Calculated properties

monoclinic SiGe2N4(010) slab (space group No. 11), 4.5 Å slab; r²SCAN; IP 6.19 eV